DFT results

When K$_8$P$_2$S (#71) is calculated with r2SCAN+rVV10, the distance between the nearest potassium and sulfur atoms is 3.15 angstrom, the K–K nearest-neighbor distance is 3.23 angstrom and the distance between the nearest potassium and phosphorus atoms is 3.32 angstrom.

We ran r2SCAN on HfZrPd$_2$Au$_2$In$_2$ (#115) and found that its L* is 72, its CIELAB a* is 1, its b* (CIELAB color) is 2 and its CIELAB chroma is 2.